Simulation summary

- S2 Se2 Sn1 V1 in P-3m1, same cell size and shape as NbSnS2Se2: rVV10 average nearest-neighbor distance ⟨dNN⟩ 2.588 Å, average V-site bond length (6 nearest neighbors) 2.574 Å
- Nb3Sb in Pm-3n, +2.4% biaxial strain in the (110) plane, other dimensions held: r2SCAN meta-GGA average nearest-neighbor distance ⟨dNN⟩ 2.752 Å, shortest Nb nearest-neighbour distance 2.664 Å, distance from Nb to its farthest first-shell neighbor 3.317 Å
- VAl2 in Cmmm, on the lattice of TiAl2: r2SCAN meta-GGA average nearest-neighbor distance ⟨dNN⟩ 2.692 Å, average V-site bond length (12 nearest neighbors) 2.825 Å
- AgInSn in R-3m, on the lattice of AgAuSn: r2SCAN meta-GGA average nearest-neighbor distance ⟨dNN⟩ 2.788 Å, average In-site bond length (11 nearest neighbors) 3.039 Å
- RbIBr2 in R-3m, on the lattice of CsIBr2: r2SCAN meta-GGA average nearest-neighbor distance ⟨dNN⟩ 2.990 Å, average Rb-site bond length (8 nearest neighbors) 3.829 Å
- Sc2GaN3 in Immm, on the lattice of Sc2AlN3: DFT (PBEsol) average nearest-neighbor distance ⟨dNN⟩ 2.143 Å, average Ga-site bond length (6 nearest neighbors) 2.156 Å
- chalcopyrite CuInS2, +3% (001) biaxial strain, out-of-plane dimension fixed: HSE06 hybrid DFT average nearest-neighbor distance ⟨dNN⟩ 2.433 Å, shortest Cu nearest-neighbour distance 2.407 Å, distance from Cu to its farthest first-shell neighbor 2.407 Å
- Al1 Cu1 Ir1 Ni1 in F-43m, same cell size and shape as IrPtCuAl: r2SCAN meta-GGA average nearest-neighbor distance ⟨dNN⟩ 2.592 Å, average Ni-site bond length (8 nearest neighbors) 2.592 Å
- Al2 In1 N4 Sc1 in C2/m, +2% (001) biaxial strain, out-of-plane dimension fixed: r2SCAN meta-GGA average nearest-neighbor distance ⟨dNN⟩ 2.118 Å, shortest Al nearest-neighbour distance 2.064 Å, distance from Al to its farthest first-shell neighbor 2.154 Å
- ScCu3 in P63/mmc, on the lattice of ScRh3: r2SCAN meta-GGA average nearest-neighbor distance ⟨dNN⟩ 2.594 Å, average Cu-site bond length (12 nearest neighbors) 2.748 Å
- Ge1 Hf1 Mo1 in Pnma, +4.5% (100) biaxial strain, out-of-plane dimension fixed: r2SCAN meta-GGA average nearest-neighbor distance ⟨dNN⟩ 2.704 Å, shortest Mo nearest-neighbour distance 2.644 Å, distance from Mo to its farthest first-shell neighbor 2.824 Å
- Cd1 Cl4 Na2 in Cmmm, same cell size and shape as Na2CdBr4: r2SCAN meta-GGA average nearest-neighbor distance ⟨dNN⟩ 2.752 Å, mean radius of the first coordination shell around the chlorine site 2.874 Å
- B1 W2 in I4/mcm, +1.5% (110) biaxial strain, out-of-plane dimension fixed: r2SCAN meta-GGA average nearest-neighbor distance ⟨dNN⟩ 2.401 Å, shortest B nearest-neighbour distance 2.394 Å, distance from B to its farthest first-shell neighbor 2.415 Å
- Ge1 W1 Zr1 in P-62m, same cell size and shape as TiWGe: r2SCAN meta-GGA average nearest-neighbor distance ⟨dNN⟩ 2.589 Å, average Zr-site bond length (13 nearest neighbors) 2.915 Å
- Ge1 Pb4 Te5 in I4/mmm, same cell size and shape as Pb4SnTe5: HSE06 hybrid DFT average nearest-neighbor distance ⟨dNN⟩ 3.158 Å, average Ge-site bond length (6 nearest neighbors) 3.177 Å
- Ag1 F6 Ga1 Sn1 in P3, +3% (0001) biaxial strain, out-of-plane dimension fixed: r2SCAN meta-GGA (remark: doubtful: two programs disagree under PBEsol) average nearest-neighbor distance ⟨dNN⟩ 2.020 Å, distance from Ag to its farthest first-shell neighbor 2.629 Å
- MgBeSn2P2As2 in P1, +3% biaxial strain in the (001) plane, other dimensions held: HSE06 hybrid DFT average nearest-neighbor distance ⟨dNN⟩ 2.402 Å, shortest Be nearest-neighbour distance 2.252 Å, distance from Be to its farthest first-shell neighbor 2.378 Å
- MgYZn2Al in I-4m2, on the lattice of MgYZn2In: r2SCAN meta-GGA average nearest-neighbor distance ⟨dNN⟩ 2.700 Å, average Al-site bond length (8 nearest neighbors) 2.854 Å
- AgPbSeI in R3m, on the lattice of NaPbSeI: r2SCAN meta-GGA average nearest-neighbor distance ⟨dNN⟩ 3.014 Å, average Ag-site bond length (6 nearest neighbors) 3.061 Å
- Mo in Im-3m, +1.6% (110) biaxial strain, out-of-plane dimension fixed: r2SCAN meta-GGA average nearest-neighbor distance ⟨dNN⟩ 2.743 Å, shortest Mo nearest-neighbour distance 2.743 Å, distance from Mo to its farthest first-shell neighbor 2.772 Å
- Cd2 In1 N1 in R-3m, same cell size and shape as Mg2InN: r2SCAN meta-GGA average nearest-neighbor distance ⟨dNN⟩ 2.481 Å, average Cd-site bond length (3 nearest neighbors) 2.282 Å
- Cd1 O3 Sn1 in Cmcm, same cell size and shape as SrSnO3: HSE06 hybrid DFT average nearest-neighbor distance ⟨dNN⟩ 2.146 Å, average Cd-site bond length (8 nearest neighbors) 2.568 Å
- Cd1 F6 Mo1 in R-3, same cell size and shape as ZnMoF6: r2SCAN meta-GGA average nearest-neighbor distance ⟨dNN⟩ 1.982 Å, average Cd-site bond length (6 nearest neighbors) 2.203 Å
- Ga1 Ti5 in Cmmm, +3% uniaxial deformation along [001], cell otherwise fixed: r2SCAN meta-GGA average nearest-neighbor distance ⟨dNN⟩ 2.865 Å, shortest Ti nearest-neighbour distance 2.856 Å, distance from Ti to its farthest first-shell neighbor 2.929 Å